HSE run on baddeleyite-type hafnium dioxide, fluorine interstitial defect (F_{i}) (remark: the guest may have taken a host atom's site) finished: d_NN(F–Hf) at q = +1 = 2.16 Å